DFT results

We ran PBE+D3(BJ) on monoclinic VPt2Se6 in C2/m (-3% biaxial strain in the (001) plane) and found that its longest Pt–neighbour distance in the first coordination sphere is 2.537 Å and its strain perpendicular to the (001) plane is 3.813 %.
We ran DFT-LDA on orthorhombic MnFePtNi in Pmmm (-1.2% biaxial strain in the (001) plane) and found that its longest Pt–neighbour distance in the first coordination sphere is 2.563 Å and its strain perpendicular to the (001) plane is 1.174 %.
When HfPtS4 in P2/m (+0.8% biaxial strain in the (100) plane) is calculated with PBE+D3(BJ), the longest Pt–neighbour distance in the first coordination sphere is 2.440 Å and the strain perpendicular to the (100) plane is -0.689 %.
We ran PBE+D3(BJ) on monoclinic ZrPtSe4 in P2/c (+1% biaxial strain in the (100) plane) and found that its longest Pt–neighbour distance in the first coordination sphere is 2.616 Å and its strain perpendicular to the (100) plane is -0.941 %.
When orthorhombic Sc2Pt3Si2 in Pbam (+0.75% biaxial strain in the (010) plane) is calculated with GGA-PBE, the longest Pt–neighbour distance in the first coordination sphere is 2.556 Å and the strain perpendicular to the (010) plane is -0.499 %.
When orthorhombic platinum silicide in Pnma (+1% uniaxial strain along [100]) is calculated with GGA-PBEsol, the longest Pt–neighbour distance in the first coordination sphere is 2.902 Å and the mean ε_trans is -0.308 %.
We ran GGA-PBE on monoclinic Ru2Co4NiPt in P2/m (-3% biaxial strain in the (010) plane) and found that its longest Pt–neighbour distance in the first coordination sphere is 2.670 Å and its strain perpendicular to the (010) plane is 2.400 %.
When FePt2Mn in Pmmm is calculated with GGA-PBEsol, the longest Pt–neighbour distance in the first coordination sphere is 2.748 Å.
When orthorhombic MoPtNi in Imm2 (-1% uniaxial strain along [001]) is calculated with GGA-PBEsol, the longest Pt–neighbour distance in the first coordination sphere is 2.696 Å and the mean ε_trans is 0.321 %.
When monoclinic TiPtTe4 in P2/m (at 6 GPa) is calculated with PBE+D3(BJ), the longest Pt–neighbour distance in the first coordination sphere is 2.743 Å and the volume strain ε_V is -8.745 %.
When PtIrSi2 in Pmn21 (-2% biaxial strain in the (001) plane) is calculated with GGA-PBEsol, the longest Pt–neighbour distance in the first coordination sphere is 3.001 Å and the strain perpendicular to the (001) plane is 1.827 %.
When orthorhombic Ru11Pt in Pmm2 is calculated with r2SCAN meta-GGA, the longest Pt–neighbour distance in the first coordination sphere is 2.715 Å.
When TiPt2NiSi4 in Pm (+1.5% uniaxial strain along [010]) is calculated with GGA-PBE, the longest Pt–neighbour distance in the first coordination sphere is 2.983 Å and the mean ε_trans is -0.519 %.
When monoclinic Pt4SiGe3 in Pm (+3% biaxial strain in the (100) plane) is calculated with r2SCAN meta-GGA, the longest Pt–neighbour distance in the first coordination sphere is 3.190 Å and the strain perpendicular to the (100) plane is -2.952 %.
When Co2Pt2PdNi in C2/m (-1% biaxial strain in the (001) plane) is calculated with GGA-PBE, the longest Pt–neighbour distance in the first coordination sphere is 2.699 Å and the strain perpendicular to the (001) plane is 0.953 %.
We ran PBE+D3(BJ) on monoclinic Pt2SSe3 in P21/m (-0.5% uniaxial strain along [001]) and found that its longest Pt–neighbour distance in the first coordination sphere is 2.527 Å and its mean ε_trans is 0.205 %.